Calculated properties

Calculations on hexagonal Ce$_{2}$O$_{3}$ with HSE06+D3 yield a spin moment at the Ce site of 0.92 μB.
Calculations on CePt (space group Cmcm) with HSEsol yield a spin moment at the Ce site of 1.00 μB.
Calculations on rock salt CeN with r2SCANh yield a spin moment at the Ce site of 0.84 μB.
With revPBE+D3, we obtain for hexagonal Co$_{3}$CeB$_{2}$ (space group No. 191) a spin moment at the Ce site of 0.00 μB and a spin moment at the Co site of 0.00 μB.